DFT results

| compound | case | theory | Cr 3d share of the orbital emptied by vertical ionization [%] | C 2p share of the orbital emptied by vertical ionization [%] | root-mean-square radius of the orbital emptied by vertical ionization [Å] |
|---|---|---|---|---|---|
| gaseous CrCp(NH2) | name: amido(cyclopentadienyl)chromium | ωB97M-V//ωB97X-D3(BJ) | 55 | 41 | 1.6 |